Simulation summary

Zr2AuGe2 in P4/mbm, Ti substituting for Zr, 1 in 12 / optB88-vdW (remark: doubtful: it includes the strain energy of another functional's geometry) / ΔE_sub: 0.6 eV